Computed values

Rb2TeBr4 (space group I4/mmm), on the lattice of Rb2SeBr4 by LDA -> computed band gap 1.47 eV
tetragonal Bi2O2Se (bismuth oxyselenide) (space group I4/mmm, No. 139) by HSE06 -> computed band gap 1.08 eV
YAuSe2 (space group R-3m) by HSEsol -> computed band gap 2.34 eV
tetragonal Al1 Ti3 W2 (space group P4/mmm, No. 123) by LDA -> computed band gap 0.00 eV
rhombohedral C3 Mo1 Nb1 Ta2 (space group R3m, No. 160) by LDA (VWN) -> computed band gap 0.00 eV
Rb4SSe (space group P4/mmm), on the lattice of K4SSe by GW (G₀W₀@PBEsol) -> computed band gap 3.56 eV
tetragonal Al1 Au2 In1 Te4 (space group I-4, No. 82), on the lattice of Ag2InAlTe4 by HSE12+SOC -> computed band gap 0.53 eV
rhombohedral V3 W1 Zr2 (space group R-3m, No. 166) by HSE06 -> computed band gap 0.00 eV